Computed values

| Crystal | Symmetry | Case | Functional | Remark | Formation energy [eV] |
|---|---|---|---|---|---|
| BaAg2SiSe2Te2 | C2, No. 5 | neutral Ba vacancy, 32-atom supercell, referenced to the pure elements | BEEF-vdW | doubtful: it includes the strain energy of another functional's geometry | 4.94 |
| Ti4C2SbP | P-6m2 | neutral Sb-on-P antisite, 32-atom cell, from the pure elements | PBEsol | - | 2.21 |
| In4Al3AsSb6 | P1, No. 1 | neutral Sb vacancy (site 2 of 6), 28-atom supercell, referenced to the pure elements | r2SCAN | - | 3.06 |
| MgCd2Zn5O8 | Pm | neutral O interstitial, 32-atom cell, from the pure elements | PBEsol | - | 1.49 |
| SrYPt2Ga2 | C2/m, No. 12 | neutral Sr vacancy, 24-atom supercell, referenced to the pure elements | PET-OMat-S (machine-learned potential) | - | 3.04 |
| Au6AgSn | P-6m2 | neutral Au vacancy (site 2 of 2), 24-atom cell, from the pure elements | PBEsol | - | 0.40 |
| Sr2PdPt3Sb4 | P-4m2 | neutral Sb-on-Sr antisite, 30-atom cell, from the pure elements | LDA | doubtful: it includes the strain energy of another functional's geometry | 3.13 |
| Ga2SeS | R-3m | neutral Ga vacancy (next to 1 Ga and 3 Se), 32-atom cell, from the pure elements | MACE-MPA-0 (machine-learned potential) | doubtful: it includes the strain energy of another functional's geometry | 2.01 |
| Zn3Se2Te | C222, No. 21 | neutral Zn vacancy (next to 3 Se and 1 Te), 24-atom supercell, referenced to the pure elements | AM05 | doubtful: it includes the strain energy of another functional's geometry | 2.73 |
| Ti2NbSn | Ama2, No. 40 | neutral Sn-on-Ti antisite defect (site 2 of 2), 32-atom supercell, referenced to the pure elements | HSE06 | doubtful: it includes the strain energy of another functional's geometry | 0.29 |
| Co4NiCu | P-6, No. 174 | neutral Cu vacancy, 36-atom supercell, referenced to the pure elements | PBEsol | - | 1.49 |
| TaCo6Al | P-6m2, No. 187 | neutral Al-on-Co antisite defect (site 2 of 2), 24-atom supercell, referenced to the pure elements | LDA | doubtful: it includes the strain energy of another functional's geometry | -1.08 |
| Ca2NI | P6_3/mmc, No. 194 | neutral Ca vacancy, 32-atom supercell, referenced to the pure elements | PBEsol | - | 5.22 |
| ordered ScHf0.75Zr0.25N2 | R-3m, No. 166 | neutral Sc vacancy (site 2 of 2), 32-atom supercell, referenced to the pure elements | PET-OMAD-S (machine-learned potential) | - | 4.37 |
| Sc4BiSb2 | I-42d, No. 122 | neutral Sc interstitial, 28-atom supercell, referenced to the pure elements | r2SCAN+SOC | doubtful: it includes the strain energy of another functional's geometry | 2.75 |
| Sc4As3Se | Cmmm, No. 65 | neutral As vacancy (site 1 of 2), 32-atom supercell, referenced to the pure elements | r2SCAN | - | 3.93 |
| Rh2PdSi2 | P4/mbm | neutral C interstitial, 30-atom cell, from the pure elements | mBEEF | doubtful: it includes the strain energy of another functional's geometry | 3.38 |
| Ca2Pt3InGa4 | P-4m2, No. 115 | neutral Pt vacancy (8-fold site), 30-atom supercell, referenced to the pure elements | rev-vdW-DF2 | doubtful: it includes the strain energy of another functional's geometry | 1.68 |
| Zn4HfSnO8 | P2/m | neutral O vacancy (next to 2 Hf and 2 Zn), 28-atom cell, from the pure elements | MACE-MPA-0 (machine-learned potential) | - | 5.54 |
| Hf2Zr3C2N3 | Cm, No. 8 | neutral N interstitial, 30-atom supercell, referenced to the pure elements | r2SCAN | - | 2.21 |
| Hf3Ti3Ge2Si | P31m, No. 157 | neutral Ge-on-Ti antisite defect, 27-atom supercell, referenced to the pure elements | PET-OMat-S (machine-learned potential) | - | 0.98 |
| SrCa2Pt | Pnma, No. 62 | neutral Sr vacancy, 32-atom supercell, referenced to the pure elements | SevenNet-l3i5 (machine-learned potential) | - | 1.07 |
| ScNi4Au | F-43m, No. 216 | neutral Au vacancy, 24-atom supercell, referenced to the pure elements | PBEsol | - | 2.43 |
| UOSe | P4/nmm, No. 129 | neutral Li in an interstitial position, 24-atom supercell, referenced to the pure elements | PBEsol | - | 0.10 |